DFT results

glassy InGaZnO<sub>4</sub>, Zn atom (bonded to 4 O; 4.00 Å from the defect) at an O vacancy (charge +2; the missing O was bonded to 1 In, 1 Ga and 2 Zn; nearest metals Zn at 1.9 Å, Ga at 2.1 Å, Zn at 2.5 Å, In at 3.0 Å and Ga at 3.1 Å) by r²SCAN (remark: not checked against measurements; a learned potential made the glass; without the cell's charged background, about 0.2 eV higher per unit of positive charge; with the core hole its sign may differ) -> initial-state contribution to the Zn 1s binding energy shift from the average over Zn atoms in the defect-free film 0.22 eV, ΔE<sub>B</sub>(Zn 1s, initial state) with respect to the same site in the defect-free cell -0.09 eV